With r²SCAN+rVV10, we obtain for Sb_5 on 2D hexagonal BN (monolayer) (energetically best mounded or standing shape) a minimum Sb-Sb interatomic distance in the cluster of 2.80 angstrom, a d_min to surface B of 3.52 angstrom, an overall charge state of the cluster from Bader charge analysis of 0.05 e, a Hirshfeld net spin population N↑ − N↓ of the cluster of 1.1 μB and a cluster–substrate binding energy excluding the relaxation of the detached cluster (positive = bound) of 0.58 eV.